We ran r2SCAN-D4//ωB97X-D3(BJ) on the gas-phase dissociative ionization e⁻ + MgH(OMe) → Mg(OMe) + H⁺ + 2 e⁻ (remark: not checked against measurements) and found that its minimum energy thermochemically required for the reaction at 0 K is 16.43 eV.
When HfFCl2⁻ formation by electron attachment to gas-phase HfF2Cl2 with loss of a neutral fluorine atom is calculated with r2SCAN-D4//ωB97X-D3(BJ) (remark: not checked against measurements), the minimum energy thermochemically required for the reaction at 0 K is 5.78 eV.
When the gas-phase dissociative ionization e⁻ + Ir(CO)(CNMe) → Ir(CNMe) + CO⁺ + 2 e⁻ (CNMe: methyl isocyanide) is calculated with PBE0-D3(BJ)//ωB97X-D3(BJ) (remark: not checked against measurements), the minimum energy thermochemically required for the reaction at 0 K is 16.42 eV.
When the reaction SiHFClBr(g) + e⁻ → SiHFCl⁺(g) + Br⁻(g) + e⁻ is calculated with CCSD(T)//ωB97X-D3(BJ) (remark: not checked against measurements), the minimum energy thermochemically required for the reaction at 0 K is 8.84 eV.
When the gas-phase dissociative ionization e⁻ + InF3(thf) → InF2(thf) + F⁺ + 2 e⁻ (thf: tetrahydrofuran) is calculated with B2GP-PLYP-D3(BJ)//ωB97X-D3(BJ) (remark: not checked against measurements), the minimum energy thermochemically required for the reaction at 0 K is 22.08 eV.
We ran ωB97M-V//ωB97X-D3(BJ) on the gas-phase dissociative electron attachment e⁻ + AlMe(NMe2)2 → AlMe(NMe2) + NMe2⁻ (remark: not checked against measurements) and found that its minimum energy thermochemically required for the reaction at 0 K is 3.54 eV.
When the gas-phase dissociative electron attachment e⁻ + SbCl2(NMe2) → SbCl2⁻ + NMe2 is calculated with B2GP-PLYP-D3(BJ)//ωB97X-D3(BJ) (remark: not checked against measurements; a ground state's spin is unsure), the minimum energy thermochemically required for the reaction at 0 K is 0.62 eV.
We ran B2GP-PLYP-D3(BJ)//ωB97X-D3(BJ) on the gas-phase DI process e⁻ + NSi2H6 → SiH3N⁺ + SiH3 + 2e⁻ accompanied by isomerization of the fragment ion (parent molecule: disilylaminyl radical) (remark: not checked against measurements) and found that its minimum energy thermochemically required for the reaction at 0 K is 11.00 eV.